Calculated properties

compound; symmetry; functional; remark; computed min. direct gap [eV]
Al6TeSe2S3; P3m1; LDA; doubtful: the gap is so narrow that the bands may be crossed or inverted; 0.957